At the RPBE level, near-interface regular Al–O bond, a-Al2O3 on a-In3GaZn2O8 (0.1 Å into the amorphous In3GaZn2O8 from interface 1, total charge 0, reaction: Al-O + H2 → Al-H + H-O) (remark: one path at one site in one model; not checked against measurements) shows an energy of the initial state relative to the neutral site alone and H2 in the gas of 1.13 eV, an energy of the transition state relative to the neutral site alone and H2 in the gas of 3.00 eV and an energy of the final state relative to the neutral site alone and H2 in the gas of 1.99 eV.
According to HISS, near-interfacial V_O in an amorphous HfO2/InGa3Zn2O8 bilayer, both layers amorphous (2.5 Å into the amorphous InGa3Zn2O8 from interface 1, total charge 0, reaction: the O vacancy + H2 → 2 H on its cations) (remark: one path at one site in one model; not checked against measurements) has an energy of the initial state relative to the neutral site alone and H2 in the gas of 0.40 eV, an energy of the transition state relative to the neutral site alone and H2 in the gas of 1.80 eV and an energy of the final state relative to the neutral site alone and H2 in the gas of 0.26 eV.
At the DFT-HSE06 level, a regular Si-O bond near the interface of SiO2 on GaN(1-100) (1.3 Å into the amorphous SiO2 from interface 1, total charge 0, reaction: Si-O + H2 → Si-H + H-O) (remark: one path at one site in one model; not checked against measurements) shows an energy of the initial state relative to the neutral site alone and H2 in the gas of 0.26 eV, an energy of the transition state relative to the neutral site alone and H2 in the gas of 3.12 eV and an energy of the final state relative to the neutral site alone and H2 in the gas of 1.71 eV.
According to DFT-HSE06, near-interface regular Ga–O bond, a-Al2O3 on a-InGaZnO4 (1.1 Å into the amorphous InGaZnO4 from interface 2, total charge 0, reaction: Ga-O + H2 → Ga-H + H-O) (remark: one path at one site in one model; may include a change elsewhere in the stack; not checked against measurements) has an energy of the initial state relative to the neutral site alone and H2 in the gas of 1.39 eV, an energy of the transition state relative to the neutral site alone and H2 in the gas of 1.96 eV and an energy of the final state relative to the neutral site alone and H2 in the gas of 1.76 eV.
According to r2SCAN+rVV10, near-interface regular Hf–O bond, a-HfO2 on a-InGaZnO4 (1.5 Å into the amorphous HfO2 from interface 2, total charge 0, reaction: Hf-O + H2 → Hf-H + H-O) (remark: one path at one site in one model; not checked against measurements) has an energy of the initial state relative to the neutral site alone and H2 in the gas of 1.35 eV and an energy of the final state relative to the neutral site alone and H2 in the gas of 1.74 eV.
At the RPBE level, a regular Si-O bond near the interface of HfO2/SiO2 on Si0.75Ge0.25(001) strained to Si (0.5 Å into the amorphous SiO2 from interface 1, the upper (001) face of Si0.75Ge0.25 against SiO2, total charge 0, reaction: Si-O + H2 → Si-H + H-O) (remark: one path at one site in one model; may include a change elsewhere in the stack; the reactants have a lower arrangement; not checked against measurements) shows an energy of the initial state relative to the neutral site alone and H2 in the gas of 0.34 eV.
At the RPBE level, a regular Si-Si bond near the interface of SiO2 on Si(001) (model 3) (1.6 Å into the Si from interface 1, total charge 0, reaction: Si-Si + H2 → Si-H + H-Si) (remark: one path at one site in one model; the reactants have a lower arrangement; not checked against measurements) shows an energy of the initial state relative to the neutral site alone and H2 in the gas of 1.06 eV.
According to RPBE, an O vacancy near the interface of amorphous SiO2 on amorphous InGaZnO4 (model 2) (5.4 Å into the amorphous SiO2 from interface 1, total charge 0, reaction: Si-Si + H2 → Si-H + H-Si) (remark: one path at one site in one model; may include a change elsewhere in the stack; not checked against measurements) has an energy of the initial state relative to the neutral site alone and H2 in the gas of 0.74 eV, an energy of the transition state relative to the neutral site alone and H2 in the gas of 2.68 eV and an energy of the final state relative to the neutral site alone and H2 in the gas of 0.33 eV.
According to HISS, a regular In-O bond near the interface of amorphous Al2O3 on amorphous InGaZn4O7 (2.0 Å into the amorphous InGaZn4O7 from interface 2, total charge 0, reaction: In-O + H2 → In-H + H-O) (remark: one path at one site in one model; not checked against measurements) has an energy of the initial state relative to the neutral site alone and H2 in the gas of 0.57 eV, an energy of the transition state relative to the neutral site alone and H2 in the gas of 1.22 eV and an energy of the final state relative to the neutral site alone and H2 in the gas of 0.48 eV.
According to RPBE, a regular Si-N bond near the interface of nitrided SiO2 on the polar faces of 4H-SiC (0.3 Å into the amorphous SiO2 from interface 1, the Si face, (0001), of 4H-SiC against nitrided SiO2, total charge 0, reaction: Si-N + H2 → Si-H + H-N) (remark: one path at one site in one model; not checked against measurements) has an energy of the initial state relative to the neutral site alone and H2 in the gas of 0.99 eV and an energy of the final state relative to the neutral site alone and H2 in the gas of 1.74 eV.
At the RPBE level, an S vacancy near the a-SiO2/monolayer-MoS2 interface (1.5 Å into the monolayer MoS2 from interface 1, total charge 0, reaction: the S vacancy + H2 → 2 H on its cations) (remark: one path at one site in one model; not checked against measurements) shows an energy of the initial state relative to the neutral site alone and H2 in the gas of 0.09 eV, an energy of the transition state relative to the neutral site alone and H2 in the gas of 1.03 eV and an energy of the final state relative to the neutral site alone and H2 in the gas of 0.22 eV.
According to DFT-r2SCAN, an O vacancy near the interface of amorphous Al2O3 on amorphous InGa3Zn2O8 (6.7 Å into the amorphous InGa3Zn2O8 from interface 2, total charge 0, reaction: the O vacancy + H2 → 2 H on its cations) (remark: one path at one site in one model; not checked against measurements) has an energy of the initial state relative to the neutral site alone and H2 in the gas of 0.52 eV, an energy of the transition state relative to the neutral site alone and H2 in the gas of 1.66 eV and an energy of the final state relative to the neutral site alone and H2 in the gas of 0.82 eV.